DFT results

r²SCAN+rVV10 predicts that interstitial C in rock-salt PbSe [Fm-3m] has a QTAIM charge of the C atom with the defect in the +4 charge state of -0.50 e, a QTAIM charge of the C atom with the defect in the +2 charge state of -0.61 e, a QTAIM charge of the C atom with the defect in the +1 charge state of -0.82 e and a QTAIM charge of the C atom with the defect in the -1 charge state of -1.01 e.